DFT results

amorphous InGaZnO4 of low density (5.53 g/cm³), Ga atom (bonded to 4 O at 1.83 to 1.90 Å) (the higher in coupling of 2 such), defect-free, quenched sample 5 by DFT (r2SCAN) (remark: such values missed their lab check; a learned potential made the glass; the sign means little, as η is near 1) -> C_Q (e²qQ/h) of ⁷¹Ga -10.1 MHz, EFG asymmetry parameter η 0.90